trigonal CsEu(SO4)2 (#147) | HSE | computed least direct gap 3.01 eV
monoclinic Y6Sb2AsSe3 (#12) | r²SCAN+rVV10 | mean Bader basin volume (Y) 16.3 Å³ | mean Bader basin volume (Sb) 39.3 Å³ | mean Bader basin volume (As) 34.0 Å³ | mean Bader basin volume (Se) 33.0 Å³